Calculated properties

hexagonal TiB$_2$, Cd$_{\mathrm{Ti}}$ center, sublattice concentration 1/8
functional: HSE06 hybrid DFT
substitutional energy: 7.22 eV

Cs$_2$NaTiBr$_6$ [#225], (110) facet, 15.4 Å thick layer
functional: r2SCAN meta-GGA
net magnetization: 0.10 μ_B/atom

Sc$_4$GaAlN$_2$ [#187], (11-20) facet, 6.4 Å thick layer
functional: r2SCAN meta-GGA
work function φ: 2.90 eV

TiCrMnAl [F-43m]
functional: rMS-RPBEl
remark: doubtful
net magnetization: 0.98 μ_B/atom

HfVMnSi$_2$ [#12]
functional: r2SCAN meta-GGA
net magnetization: 0.31 μ_B/atom

Ga$_4$TeS$_3$ [#8]
functional: rVV10
remark: without LO-TO splitting
highest phonon wavenumber at q = 0 (without LO–TO splitting): 325 1/cm

Ru$_5$Pt$_4$ [#139], (110) facet, 11.5 Å thick layer
functional: r2SCAN meta-GGA
surface energy γ: 2.32 J/m^2

ScZr2N3, (10-10) film, about 11 Å thick ({211} on the underlying cubic axes)
functional: BEEF-vdW
D(E) averaged from about 0.2 eV below to about 0.2 eV above E$_F$: 0.407 states/eV per atom

Zr$_2$Ti$_3$Ge$_4$ [#14]
functional: DFT (PBEsol)
K$_0$: 145 GPa

BiAs5Sb2Se4Te8 [Pm]
functional: MGGAC
average electron effective mass: 0.21 m0

Ba$_2$Sr$_6$Ca [#12], (110) facet, 10.8 Å thick layer
functional: PET-OMat-S (machine-learned potential)
surface energy γ: 0.32 J/m^2

SrAg$_2$Zn [#160], neutral V$_{\mathrm{Zn}}$ center, periodic cell with 32 atoms
functional: HSE06 hybrid DFT
D(E) averaged from about 0.4 eV below to about 0.4 eV above E$_F$: 0.392 states/eV per atom

Cd$_3$O$_2$S [#9], (010) facet, 17.0 Å thick layer
functional: AM05
ionization potential: 5.72 eV

Pu$_2$Ni$_2$Sn [#127], (100) facet, 3.5 Å thick layer
functional: LDA+SOC
remark: not the ground state
work function φ: 3.15 eV

SrAuAg [P-6m2], (11-20) surface, 4.7 Å film
functional: MACE-MPA-0 (machine-learned potential)
surface energy γ: 0.60 J/m^2

Zn$_2$SiO$_4$-V [#74], Co$_{\mathrm{Si}}$ center, sublattice concentration 1/4
functional: r2SCAN meta-GGA
lattice constant a: 5.769 Å
cell length b: 11.62 Å
c-axis length: 8.381 Å
mean dopant–neighbour distance over the 4 closest atoms: 1.811 Å
volume change per atom: 1.542 %